At the r2SCAN+rVV10 level, Se4TaZr in P2/m shows a reflectance at a wavelength of 450 nm of 26 %, a reflectance at a wavelength of 550 nm of 38 %, a reflectance at a wavelength of 633 nm of 43 % and a reflectance at a wavelength of 650 nm of 42 %.
At the r²SCAN level, Mg3Ag in P63cm shows a reflectance at a wavelength of 450 nm of 81 %, a reflectance at a wavelength of 550 nm of 80 %, a reflectance at a wavelength of 633 nm of 77 % and a reflectance at a wavelength of 650 nm of 76 %.
According to r²SCAN, Ir2MgSn in P4/mmm has a reflectance at a wavelength of 450 nm of 41 %, a reflectance at a wavelength of 550 nm of 48 %, a reflectance at a wavelength of 633 nm of 51 % and a reflectance at a wavelength of 650 nm of 52 %.
According to r²SCAN, Rh2TaV in P4/mmm has a reflectance at a wavelength of 450 nm of 58 %, a reflectance at a wavelength of 550 nm of 55 %, a reflectance at a wavelength of 633 nm of 57 % and a reflectance at a wavelength of 650 nm of 57 %.